Computed values

Compound & Space group & System & Theory & Remark & Result \\
\hline
La2Rh4CuNiB2 & I4/mmm & - & v2-sregTM & - & density of states within about 0.2 eV of the Fermi energy 0.475 states/eV per atom \\
Mo2RuNi & P4/mmm & - & hybrid DFT (HSE06) & - & density of states within about 0.2 eV of the Fermi energy 0.440 states/eV per atom; mean Fermi speed 6.764 10⁵ m/s \\
LaPdGe$_2$Si & I4mm & - & WC & - & density of states within about 0.2 eV of the Fermi energy 0.272 states/eV per atom \\
Zr2Sn & I4/mcm & - & MS0 & - & density of states within about 0.2 eV of the Fermi energy 0.441 states/eV per atom \\
Ni-Al compound NiAl$_5$ & P$\bar{3}$m1 & - & DFT (r2SCAN) & - & density of states within about 0.2 eV of the Fermi energy 0.364 states/eV per atom \\
Nb-Ti-Mo compound Nb$_2$TiMo & Fm$\bar{3}$m & in the Nb$_2$WMo lattice & DFT (LDA) & - & density of states within about 0.2 eV of the Fermi energy 1.482 states/eV per atom; mean Fermi speed 4.420 10⁵ m/s \\
CdGe$_2$As$_2$ & R$\bar{3}$m & - & HSE12s & - & density of states within about 0.2 eV of the Fermi energy 0.234 states/eV per atom \\
Sc-Ir-Ga compound Sc$_3$Ir$_2$Ga & P4/mmm & - & hybrid DFT (HSE06) & doubtful & density of states within about 0.2 eV of the Fermi energy 0.191 states/eV per atom \\
3R-NbSe$_2$ & R3m & - & DFT (LDA) & - & density of states within about 0.2 eV of the Fermi energy 0.877 states/eV per atom; mean Fermi speed 2.669 10⁵ m/s \\
Zn-Ag compound ZnAg$_3$ & Pmmm & - & optB88-vdW & - & density of states within about 0.2 eV of the Fermi energy 0.277 states/eV per atom; mean Fermi speed 10.95 10⁵ m/s \\
Zr-Pt-Ag compound Zr$_4$PtAg & P4/mmm & - & DFT (r2SCAN) & - & density of states within about 0.2 eV of the Fermi energy 0.512 states/eV per atom; direction-averaged Drude plasma frequency 3.778 eV; ω$_p$ (basal plane) 4.179 eV; Drude plasma energy ħω_p along the c axis 2.808 eV; direction-averaged ρλ 17.86 10⁻¹⁶ Ω m²; in-plane ρλ product 14.27 10⁻¹⁶ Ω m² \\
TiNiSi4 & P4/mmm & -0.8% biaxial strain in the (100) plane & DFT-PBEsol & - & density of states within about 0.2 eV of the Fermi energy 0.358 states/eV per atom; direction-averaged Drude plasma frequency 4.116 eV; direction-averaged ρλ 15.35 10⁻¹⁶ Ω m²; E$_{strain}$ 1.619 meV atom⁻¹; mean in-plane stress σ$_∥$ (positive = tensile) -2.276 GPa \\
infinite-layer CaCuO$_2$ & - & biaxially strained by -0.8% in the (110) plane & MS2 & - & density of states within about 0.2 eV of the Fermi energy 0.172 states/eV per atom; mean Fermi speed 6.866 10⁵ m/s; E$_{strain}$ 1.284 meV atom⁻¹; mean in-plane stress σ$_∥$ (positive = tensile) -2.381 GPa \\
Zr-Mo compound ZrMo$_4$ & R$\bar{3}$m & - & PBEsol+SOC & - & density of states within about 0.2 eV of the Fermi energy 0.570 states/eV per atom \\
Ba$_3$GaO (barium gallium oxide) & Pm$\bar{3}$m & in the Ca$_3$GaO lattice & DFT-PBEsol & - & density of states within about 0.2 eV of the Fermi energy 0.753 states/eV per atom; direction-averaged Drude plasma frequency 5.092 eV; direction-averaged ρλ 10.78 10⁻¹⁶ Ω m² \\
Ti-Ga-Sn compound Ti$_4$GaSn & C2/m & - & hybrid DFT (HSE06) & - & density of states within about 0.2 eV of the Fermi energy 0.400 states/eV per atom \\
rutile VO$_2$ & P4$_2$/mnm & +1% [110] uniaxial strain & DFT (r2SCAN) & - & density of states within about 0.2 eV of the Fermi energy 0.457 states/eV per atom; degree of spin polarisation around E$_F$ 100 %; highest spin moment of any atom 0.974 Bohr magnetons; E$_{strain}$ 1.402 meV atom⁻¹; uniaxial stress σ (positive in tension) 4.561 GPa \\
Zn$_4$N$_2$BrI & R$\bar{3}$m & - & DFT (r2SCAN) & - & density of states within about 0.2 eV of the Fermi energy 0.085 states/eV per atom \\
Sr-Mg-Cu-Ga compound SrMg$_2$CuGa & I4mm & - & MS2 & - & density of states within about 0.2 eV of the Fermi energy 0.661 states/eV per atom \\
RbCsO$_6$ (rubidium cesium oxide) & Cmmm & - & HSE03 & - & density of states within about 0.2 eV of the Fermi energy 0.985 states/eV per atom \\
Sc-Ru-Ag compound Sc$_3$RuAg$_2$ & P4/mmm & - & HSEsol & - & density of states within about 0.2 eV of the Fermi energy 0.499 states/eV per atom; Hill shear modulus 47.41 GPa; E$_{Hill}$ 124.0 GPa; stiffness matrix element C11 192.3 GPa; stiffness matrix element C12 68.81 GPa; stiffness matrix element C13 77.50 GPa \\
B2 RhZr & - & - & DFT (r2SCAN) & - & density of states within about 0.2 eV of the Fermi energy 0.899 states/eV per atom; mean Fermi speed 5.793 10⁵ m/s \\
IrPtSi & F-43m & - & BLYP & - & density of states within about 0.2 eV of the Fermi energy 0.345 states/eV per atom; mean Fermi speed 9.356 10⁵ m/s \\
Hf$_6$Ga$_2$C (hafnium gallium carbide) & P4/mmm & in the Ti$_6$Ga$_2$C lattice & DFT (r2SCAN) & - & density of states within about 0.2 eV of the Fermi energy 0.564 states/eV per atom \\